First-principles data

ωB97X-D3(BJ) gives the gas-phase oxidative addition Mo(CH2CHCH2)Cp(CO) + CH3OH → MoH(CH2CHCH2)(CH3O)Cp(CO) a net charge on the Mo atom in reactant 1 by Hirshfeld partitioning of 0.43 e, a length of the reacting O–H bond in the second reactant of 0.96 angstrom, an O–H Mayer bond order in the second reactant (reacting bond) of 0.98 and a Hirshfeld charge on O in the second reactant of -0.26 e. ωB97X-D3(BJ) gives the gas-phase addition MoO2Br2 + H2 → MoH(O)(OH)Br2 a net charge on the Mo atom in reactant 1 by Hirshfeld partitioning of 0.83 e, a second-reactant H-H bond length for the bond that reacts of 0.76 angstrom and a Mayer bond order (MBO) of the second reactant's reacting H–H bond of 1.00. ωB97X-D3(BJ) gives MoO2Br2 + CH3OH → MoO(CH3O)(OH)Br2 (addition, gas phase) a net charge on the Mo atom in reactant 1 by Hirshfeld partitioning of 0.83 e, a length of the reacting H–O bond in the second reactant of 0.96 angstrom and a H–O Mayer bond order in the second reactant (reacting bond) of 0.98. ωB97X-D3(BJ) predicts that MoO2I2 + H2O → MoO(OH)2I2 (addition, gas phase) has a net charge on the Mo atom in reactant 1 by Hirshfeld partitioning of 0.75 e, a length of the reacting H–O bond in the second reactant of 0.96 angstrom and a H–O Mayer bond order in the second reactant (reacting bond) of 1.00.